Calculated properties

Within PBEsol, the (010) surface of Sr2Bi2O2Te3 (space group C2/m) (6.4 Å film) is found to have a WF of 3.94 eV.

The (110) surface of Y2ScZn (space group P4mm) (9.7 Å film) was studied in r2SCAN, where its WF equals 3.08 eV.

the (010) La2PtSn2 surface (space group C2/m, monoclinic) (7.0 Å film) was studied in PBEsol, where its WF equals 3.54 eV.

the (110) Al2Co3Ti5 surface (space group P4/mmm, tetragonal) (8.1 Å film) was studied in PBEsol, where its WF equals 4.19 eV.